Computed values

Calculations on zinc-blende TaC ([001], [110] shear strain component = +6.75%) with WC yield a density of electronic states g(E) within roughly 0.2 eV on either side of the Fermi level of 0.375 states/eV per atom and an average Fermi velocity of 6.715 10⁵ m/s.